formula; space group; method; average volume per atom [Å^3/atom]
Pd2InSb; P4/mmm; DFT-PBEsol; 18.1